First-principles data

crystal; case; functional; E_vac − EF [eV]
AgCu3; (110) film, about 8 Å thick ({100} on the underlying cubic axes), with In for the outermost Ag; SOGGA; 4.45